Q: What does hybrid DFT (HSE06) give for LaAu₃Al₃ (010) [Pmmn] (10.6 Å slab)?
A: The calculated E_gap is 0.00 eV.

Q: What does DFT (r2SCAN) give for InGa5Sb3Bi3 [Pmm2]?
A: The calculated E_gap is 0.00 eV.

Task: estimate the hybrid DFT (HSE06) result for eta-Ta2N3 [Pnma].
Answer: calculated E_gap 0.00 eV

Q: What does r2SCAN+D3(BJ)-ATM give for Cu₅In (101̄0) [P6̄2m] (7.9 Å slab)?
A: The calculated E_gap is 0.00 eV.

Q: What does DFT-PBEsol give for AgPtAu₂Al₄ [P2₁] (remark: doubtful: it relaxed to a cell whose proportions differ from the given one's by over 8%)?
A: The calculated E_gap is 0.00 eV.

Q: What does hybrid DFT (HSE06) give for Rb₂KRhF₆ (110) [Fm3̄m] (6.3 Å slab)?
A: The calculated E_gap is 4.41 eV.

Q: What does HSE12s give for a film with its surfaces parallel to the (110) planes of Tl₅BiTe₄ (~9 Å thick, indexed on the ordered crystal's axes)?
A: The calculated E_gap is 1.15 eV.

Task: estimate the hybrid DFT (HSE06) result for Rb5TlCl2Br4 [Cm].
Answer: calculated E_gap 4.94 eV

Task: estimate the hybrid DFT (HSE06) result for In₂Ga₂BAs₅ (112̄0) [R3m] (6.0 Å slab).
Answer: calculated E_gap 0.67 eV

Q: What does PBEsol+SOC give for FePd₆Zn₅ [C2/m]?
A: The calculated E_gap is 0.00 eV.

Q: What does hybrid DFT (HSE06) give for Ni6GaAl5 [Cmmm]?
A: The calculated E_gap is 0.00 eV.

Q: What does hybrid DFT (HSE06) give for a film with its surfaces parallel to the (001) planes of Pd₂Al (approximately 15 Å thick, with Ag on the outermost Pd sites)?
A: The calculated E_gap is 0.00 eV.